Simulation summary

r2SCAN run on Mn₃Pd₇ (C2/m) finished: maximum magnetic moment on an individual atom = 4.19 μ_B, magnetisation μ0M = 0.00 T, spin polarization ratio at the Fermi energy (absolute value) = 0.00 %, FM stabilisation energy against the most favourable competing order = -46 meV per magnetic atom
r2SCAN run on Y₆FeBi₂ (P6̄2m) finished: V/N = 28.5 Å^3/atom
r2SCAN run on Zr₄C₂O (C2/m) finished: formation energy = -1.43 eV atom⁻¹
r2SCAN run on LiAl2NbO6 (R3) finished: modulus of rigidity = 109 GPa, elastic modulus (E) = 273 GPa
rev-vdW-DF2 run on Sr₆N₃Cl₂F (P3̄m1) finished: formation energy = -1.76 eV atom⁻¹
r2SCAN+rVV10 run on (0001) Bi₂Ga₂Te₅ surface (P3̄m1) finished: surface formation energy = 0.18 J/m2
G0W0 from r2SCAN (with r2SCAN's spin-orbit coupling added) run on Ag₄SiO₄ (P4₂/n) finished: calculated minimum direct band gap (G0W0+SOC) = 2.56 eV, calculated difference between the direct and fundamental band gaps (G0W0+SOC) = 0.55 eV
r2SCAN run on Sr3Sc4O9 (R3) finished: net magnetization = 0.00 Bohr magnetons per atom